First-principles data

crystal & space group & system & functional & result \\
\hline
tetragonal ordered Si$_{0.5}$Ge$_{0.5}$ & P$\bar{4}$m2 & +3% strain along [100], no Poisson relaxation & Tersoff (force field) & energy relative to the unstrained structure 9.786 meV atom⁻¹; uniaxial normal stress (compression negative) 4.830 GPa \\
chalcopyrite cadmium tin phosphide & I$\bar{4}$2d & +3% shear, axes [110] and [001] & r2SCAN meta-GGA & energy relative to the unstrained structure 3.085 meV atom⁻¹; shear stress τ 1.290 GPa \\
8H-silicon carbide & - & ε_[1$\bar{1}$00] = +3%, uniaxial & DFT (PBEsol) & energy relative to the unstrained structure 13.01 meV atom⁻¹; uniaxial normal stress (compression negative) 13.35 GPa \\
tetragonal platinum(II) sulfide (PtS) & P4$_2$/mmc & +2.25% shear, axes [001] and [100] & PET-OMat-S (machine-learned potential) & energy relative to the unstrained structure 1.022 meV atom⁻¹; shear stress τ 0.742 GPa \\
orthorhombic Al$_3$N$_2$P & Imm2 & -1.6% (001) biaxial strain & r2SCAN meta-GGA & energy relative to the unstrained structure 4.745 meV atom⁻¹; average in-plane normal stress (+ tensile, − compressive) -3.678 GPa \\
Sc2InAlN4 & R3m & +2.25% biaxial strain in the (0001) plane, other dimensions held & PET-OMAD-S (machine-learned potential) & energy relative to the unstrained structure 16.32 meV atom⁻¹; average in-plane normal stress (+ tensile, − compressive) 10.40 GPa \\
zinc telluride (ZnTe) & - & +2.25% equibiaxial strain in (111), other strain components zero & PET-OMAD-S (machine-learned potential) & energy relative to the unstrained structure 9.899 meV atom⁻¹; average in-plane normal stress (+ tensile, − compressive) 2.377 GPa \\
Li2PbGeS3Se & Cm & +1% biaxial strain in the (010) plane & DFT (PBEsol) & energy relative to the unstrained structure 0.943 meV atom⁻¹; average in-plane normal stress (+ tensile, − compressive) 0.707 GPa \\
tetragonal InGa$_2$AlSb$_4$ & I$\bar{4}$ & ε_[110] = +3%, uniaxial & r2SCAN meta-GGA & energy relative to the unstrained structure 6.470 meV atom⁻¹; uniaxial normal stress (compression negative) 2.230 GPa \\
Li2CdSnS4 & I-42m & +3% biaxial strain in the (001) plane & MACE-MPA-0+D3(BJ) (machine-learned potential) & energy relative to the unstrained structure 5.575 meV atom⁻¹; average in-plane normal stress (+ tensile, − compressive) 1.294 GPa \\
rutile GeO2 & P42/mnm & +3% shear strain between [001] and [110] & r2SCAN meta-GGA & energy relative to the unstrained structure 4.141 meV atom⁻¹; shear stress τ 4.754 GPa \\
orthorhombic CsInBr$_3$ & Imm2 & -4.5% (001) biaxial strain & r2SCAN meta-GGA & energy relative to the unstrained structure 13.76 meV atom⁻¹; average in-plane normal stress (+ tensile, − compressive) -1.240 GPa \\
rhombohedral Cs$_3$PS$_3$ & R3m & ε_[1$\bar{1}$00] = +0.75%, uniaxial & DFT-LDA & energy relative to the unstrained structure 0.081 meV atom⁻¹; uniaxial normal stress (compression negative) 0.155 GPa \\
rhombohedral In$_2$Al$_5$As$_6$Sb & R3m & -2.25% (0001) biaxial strain & r2SCAN meta-GGA & energy relative to the unstrained structure 11.83 meV atom⁻¹; average in-plane normal stress (+ tensile, − compressive) -3.278 GPa \\
La2Zn2PSbO2 & P4mm & -1.5% uniaxial strain along [100] & r2SCAN meta-GGA & energy relative to the unstrained structure 2.060 meV atom⁻¹; uniaxial normal stress (compression negative) -2.240 GPa \\
orthorhombic Bi$_2$GeO$_5$ & Cmc2$_1$ & +3% (001) biaxial strain & DFT (PBEsol) & energy relative to the unstrained structure 13.83 meV atom⁻¹; average in-plane normal stress (+ tensile, − compressive) 4.799 GPa \\